DFT results

Al2TeSe4 (space group I4/m), -2% uniaxial strain along [110] by DD-RSH-CAM -> theoretical smallest direct gap 2.735 eV
Y2NBi (space group P4/nmm), +1% biaxial strain parallel to (110) by PET-OMAD-S (machine-learned potential) -> lowest optical phonon at the zone centre (negative if imaginary) 48.82 cm⁻¹